{"compound": "H_i near the a-Al2O3/a-In3GaZn2O8 interface", "system": "site in a-Al2O3 at 0.2 Å from interface no. 2, bound to 1 O in the +1 state and to 1 Ga in the -1 state, Fermi energy at the a-In3GaZn2O8 valence band edge, vs. H2 molecules", "method": "r²SCAN", "remark": "one site in one model; not checked against measurements", "ΔHf (q = -1) [eV]": 2.94}
{"compound": "amorphous In-Ga-O with In:Ga = 1:1", "system": "In atom (bonded to 5 O; 2.11 Å from the defect) at an O vacancy (charge +2; the missing O was bonded to 2 In and 1 Ga; nearest metals In at 2.1 Å, In at 2.7 Å, Ga at 3.0 Å, Ga at 3.1 Å and Ga at 3.2 Å)", "method": "r²SCAN", "remark": "such values missed their lab check, which had only other elements; a learned potential made the glass; includes a lasting rearrangement of the glass", "nuclear quadrupole interaction constant C_Q(¹¹⁵In) [MHz]": 280, "electric-field-gradient (EFG) asymmetry η": 0.84}
{"compound": "SiI4 adsorbed on Si-terminated C54-TiSi2(111)", "method": "optB88-vdW//rev-vdW-DF2", "remark": "the same calculation in rev-vdW-DF2 missed its lab check", "chemisorption or physisorption energy (negative if bound) [eV]": -0.88, "formation energy E_f with respect to gaseous HI, SiH4 and H2 [eV]": -3.62}
{"compound": "amorphous In-Ga-Zn oxide (In:Ga:Zn = 4:1:1)", "system": "In atom (bonded to 5 O; 3.06 Å from the defect) at an O vacancy holding two H (charge +2; as one H on metal and a hydroxyl; the missing O was bonded to 3 In and 1 Ga; nearest metals In at 2.2 Å, In at 2.2 Å, In at 2.3 Å, Ga at 2.4 Å and In at 3.1 Å)", "method": "LAK on r2SCAN geometries", "remark": "such values missed their lab check, which had only other elements; a learned potential made the glass", "nuclear quadrupole interaction constant C_Q(¹¹⁵In) [MHz]": 156}
{"compound": "gas-phase dissociative electron attachment e⁻ + MoCpMe(CO)3 → MoCp(CO)3⁻ + CH3", "method": "ωB97M-V//ωB97X-D3(BJ)", "remark": "not checked against measurements", "thermochemical reaction threshold ΔE(0 K) [eV]": -0.39}
{"compound": "2H-WSe2", "space_group": "P63/mmc", "system": "interstitial Ag", "method": "r2SCAN+rVV10 with HSE06 band edges", "remark": "a lower state may be missing", "most positive stable charge state [e]": 1, "minimum stable charge state [e]": 0.00}
{"compound": "the gas-phase dissociative electron attachment e⁻ + SiMe2Br → SiMe2⁻ + Br", "method": "B2GP-PLYP-D3(BJ)//ωB97X-D3(BJ)", "remark": "not checked against measurements", "thermochemical reaction threshold ΔE(0 K) [eV]": 2.73}
{"compound": "a 6-atom Rh cluster on bare wurtzite ZnO(10-10)", "system": "lowest form found, unreacted with the surface", "method": "rev-vdW-DF2", "remark": "the same calculation in r2SCAN+rVV10 missed its lab check; rests on an intact structure that is metastable against reacting with the surface", "binding energy per atom relative to isolated adatoms (positive = bound) [eV]": 1.68, "detachment energy of one atom to an isolated adatom [eV]": 2.14, "formation energy per atom relative to the bulk metal [eV]": 1.88, "cluster binding energy per atom with respect to atoms in vacuum (> 0 if bound) [eV]": 4.23, "energy required to break up into separate 4- and 2-atom clusters on the surface [eV]": 2.89, "energy required to break up into separate 3- and 3-atom clusters on the surface [eV]": 2.78}
{"compound": "the reaction OH* → H* + O* on Si-terminated tetragonal MoSi2(112) precovered with 12.1 O per nm²", "system": "1.24 nm² cell", "method": "harmonic transition-state theory on RPBE//rev-vdW-DF2", "remark": "the surface itself rearranges; the layer rearranges into a higher form than its reference, and a lower one may exist; the layer has a lower arrangement that the search missed; the barrier may be too high, as the path starts above the reactants' lowest state; may include a further rebuilding of the surface", "log10(k1/s⁻¹), forward step, T = 200 °C": -7.4, "log10(k1/s⁻¹), forward step, T = 300 °C": -3.9, "log10(k1/s⁻¹), forward step, T = 400 °C": -1.4, "log10 of the backward rate constant in site⁻¹ s⁻¹ at 300 °C and unit coverages": 2.6}
{"compound": "gas-phase reaction Si(OCH3)3(CH2CH2CH3) + SiF(OH)(OSiH3)2 → Si(OCH3)2(CH2CH2CH3)(OSiF(OSiH3)2) + CH3OH", "system": "second reactant: a molecular model of a silanol beside a fluoride; surface modeled: silica", "method": "ωB97X-D3(BJ)", "Si–O bond distance (reacting bond, first reactant) [Å]": 1.64, "Mayer bond index for the Si-O bond that reacts in the first reactant": 1.21, "Hirshfeld charge q_Si in reactant 1 [e]": 0.51, "H–O interatomic distance for the bond undergoing reaction in the second reactant [Å]": 0.96, "Mayer bond index for the H-O bond that reacts in the second reactant": 0.93}
{"compound": "Ta3Ga2", "space_group": "P4/mbm", "system": "relaxed using the r2SCAN functional", "method": "LAK + Boltzmann transport with a constant mean free path", "remark": "the same calculation in r2SCAN missed its lab check; so anisotropic that a polycrystal's value can lie far from the mean", "low-field Hall coefficient R0 for H ∥ a at T = 295 K [×10⁻¹⁰ m³/C]": 4.83, "normal Hall coefficient at 295 K in a weak magnetic field parallel to c (negative for n-type conduction) [×10⁻¹⁰ m³/C]": -1.97, "low-field ordinary Hall constant at 295 K, averaged over field directions (positive if hole-like) [×10⁻¹⁰ m³/C]": 2.56}
{"compound": "dissociation of adsorbed CH2CH into CH2C* and H* on Al-terminated Al3Ti(110)", "method": "harmonic transition-state theory on optB88-vdW//rev-vdW-DF2", "remark": "the same calculation in rev-vdW-DF2 missed its lab check on barriers", "log10(k1/s⁻¹), forward step, T = 200 °C": 9.9, "log10(k1/s⁻¹), forward step, T = 300 °C": 10.5, "log10(k1/s⁻¹), forward step, T = 400 °C": 11.0, "log10 of the backward rate constant in site⁻¹ s⁻¹ at 300 °C and unit coverages": 9.5}
{"compound": "H:Si0.5Ge0.5(100)-(2×1) with both atoms of every dimer singly H-terminated", "system": "O atom (in ClMoO2; bonded to Mo; one of 2 alike) of the adsorbed product of the step Si-H* + MoO2Cl2 → Si-MoO2Cl* + HCl, θ = 0.82 nm⁻²", "method": "HSE06 ΔSCF on r2SCAN+rVV10 geometries", "remark": "not checked against measurements; one random arrangement of the alloy; the product may have lower forms; less sure, as electrons probably drifted into a level that the hole pulls down", "ΔEB(O 1s) relative to Mo-bonded O in MoO2Cl2 gas [eV]": -3.32}
{"compound": "TS2 for Si–N cleavage in Si(NH2)3-N(CH3)2 (SiCN cluster model) by HF + H3O⁺ in water", "system": "3 further explicit waters, etchant at 1 mol/L, its parts already together, associative path; at this point: Si-N breaks", "method": "ωB97M-V/SMD//B3LYP-D4", "Wiberg index of the scissile Si–N bond to the leaving group": 0.06, "IAO partial charge of the central Si [e]": 1.87, "partial charge on the leaving nitrogen from intrinsic atomic orbital analysis [e]": -0.53}
{"compound": "hydroxylated α-cristobalite SiO2(101) with 4.9 single silanols per nm²", "system": "reaction Hf-O-H* + Ti(OMe)4 → Hf-O-Ti(OMe)3* + MeOH (next cycle's ligand exchange; following O-H* + HfCl4 → O-HfCl3* + HCl and then O-HfCl3* + H2O → O-HfCl2(OH)* + HCl and then O-HfCl2(OH)* + H2O → O-HfCl(OH)2* + HCl and then O-HfCl(OH)2* + H2O → O-Hf(OH)3* + HCl; the grafted Hf is bonded to one O and one OH of the surface), 1.63 nm² slab cell", "method": "transition-state theory on RPBE//r2SCAN+rVV10", "remark": "r2SCAN+rVV10 missed its lab check on barriers; the products lie above the transition state", "log10[k(100 °C)/s⁻¹], starting from the adsorbed state": 2.5, "log10[k(200 °C)/s⁻¹], starting from the adsorbed state": 4.7, "log10[k(300 °C)/s⁻¹], starting from the adsorbed state": 6.0, "log10[k(400 °C)/s⁻¹], starting from the adsorbed state": 7.0}
{"compound": "beta-silicon nitride", "system": "As-for-N substitution (As_N), lowest-energy structure taken separately for each charge", "method": "HSE06", "remark": "not checked against measurements", "lowest of the three principal elastic dipole components, charge +2, Fermi level pinned to the VBM (positive = lattice dilation) [eV]": 1.8, "intermediate principal double-force moment of the defect (elastic dipole, positive = expansive), charge +2, Fermi level at the top of the valence band [eV]": 34.2, "largest eigenvalue of the defect force-dipole tensor at charge +2, with the Fermi level at the valence band edge (positive when the defect expands the lattice) [eV]": 34.2}
{"compound": "amorphous In-Zn oxide (In:Zn = 1:1)", "system": "O atom (bonded to 3 In and 1 Zn at 1.98 to 2.17 Å), defect-free, quenched sample 3", "method": "r2SCAN with semicore states", "remark": "such values missed their lab check; a learned potential made the glass", "oxygen-17 quadrupolar coupling C_Q [MHz]": 1.95}
{"compound": "bixbyite indium oxide", "system": "Al-for-In substitution (Al_In), charge 0, on the In site with 6 O at 2.18 Å, atom: O with 1 Al at 1.98 Å and 3 In at 2.16 to 2.24 Å, 2.0 Å from the defect", "method": "PBEsol ΔSCF on r2SCAN geometries", "remark": "such values missed their lab check", "O 1s binding energy shift with respect to the pristine bulk [eV]": -0.09}
{"compound": "diamond cubic silicon", "space_group": "Fd-3m", "system": "complex of a substitutional Al impurity and the Fe interstitial (Al_Si–Fe_i), 0 charge state, S = 3/2, symmetry close to Cs", "method": "HSE06", "integrated spin density summed over all Al sites [electrons]": 0.04, "integrated spin density summed over all Fe sites [electrons]": 2.77, "integrated spin density summed over all Si sites [electrons]": 0.19}
{"compound": "TiN (100), bare", "system": "MoO2Cl2 adsorbed on a full inhibitor layer of benzotriazole (bound by benzotriazole → C6H4N3* + ½ H2; 5.0 per nm²), less one molecule per cell,, 1.78 nm² supercell, gas pressure 10 Pa", "method": "transition-state theory on optB88-vdW//r2SCAN+rVV10", "remark": "not checked against measurements; it binds more strongly between the inhibitors; its electronic state is in doubt; with estimated vibrations", "lg θeq for molecular adsorption at 400 °C, with no reactions considered": -9.5}
{"compound": "*Al(CH3)Cl → *Al(CH3) + *Cl over W(110)", "method": "rev-vdW-DF2", "remark": "this method puts whole depositions too far uphill; a bond is so stretched that an adsorbate may be little more than its pieces", "reaction energy at infinite separation of the adsorbed species [eV]": -0.35}
{"compound": "In-Ga-Zn oxide (amorphous, 2:1:2 metal atomic ratio)", "system": "In atom (neighbours O at 2.05, 2.13, 2.15, 2.17 and 2.23 Å; nearest metal Ga at 2.89 Å; 2.36 Å from the defect) at an O vacancy (charge +1; the missing O was bonded to 3 In and 1 Ga; nearest metals Ga at 1.8 Å, In at 2.4 Å, In at 2.4 Å, In at 2.5 Å and Ga at 3.6 Å)", "method": "HSE06 on r2SCAN geometries", "remark": "not checked against measurements; a learned potential made the glass; this method's Ga and In couplings were 30 to 70% too small in two measured radicals; the isotropic part lacks core polarization; this form is never the stable one in HSE06", "¹¹⁵In Fermi contact hyperfine coupling [MHz]": 76.4, "A_min(¹¹⁵In) (hyperfine principal value of smallest magnitude) [MHz]": 71.0, "A_mid(¹¹⁵In) (hyperfine principal value of intermediate magnitude) [MHz]": 72.0, "¹¹⁵In A-tensor principal value (largest by absolute value) [MHz]": 86.1}
{"compound": "Mo(110) slab with a p(2×1) array of O adatoms in threefold-coordinated hollows (½ monolayer)", "system": "Br atom (bonded to Hf) of intact adsorbed HfBr4, θ = 0.89 nm⁻²", "method": "r2SCAN on r2SCAN+rVV10 geometries", "remark": "partly dissociated, with a bond stretched by over 18%", "Br Bader charge (ground state) [e]": -0.58, "QTAIM charge of Br in the presence of the core hole, including the hole's charge [e]": 0.06, "adsorbate Bader electron gain in the core-hole state (overstates charge transfer)": 0.70}
{"compound": "bare Ir(111)", "system": "C atom (in C3H9Si; bonded to 3 H and Si; one of 3 alike) of reacted SiHMe3 (split into C3H9Si (on Ir) and H (on Ir)), coverage 0.98 per nm²", "method": "PBEsol ΔSCF on r2SCAN+rVV10 geometries", "remark": "not checked against measurements; other products may be lower", "core-level C 1s binding-energy shift (relative to C bonded to 3 H and Si in gaseous SiHMe3, after adding the adsorbate-free surface's work function) [eV]": -1.38}